DFT results

Mg5Ga5Sn (P-6m2) | r²SCAN | L*: 92 | color coordinate a*: 1 | yellowness (b*): 1 | CIELAB chroma C*: 1
NbV2Mo (Pmma) | r²SCAN | L*: 82 | color coordinate a*: 1 | yellowness (b*): 3 | CIELAB chroma C*: 3
Ti2AuN (Cmcm) | r²SCAN | L*: 78 | color coordinate a*: -2 | yellowness (b*): 2 | CIELAB chroma C*: 3
AgGaSn (P4/nmm) | r²SCAN | L*: 92 | color coordinate a*: -1 | yellowness (b*): 0.00 | CIELAB chroma C*: 1